Simulation summary

Crystal, Space group, Method, Result
K3Na2AlGe2S8, P1, r²SCAN, net magnetic moment μ 0.00 μ_B/atom
MgIn3N4 (110) surface, P-43m, r²SCAN, surface energy 1.45 J/m²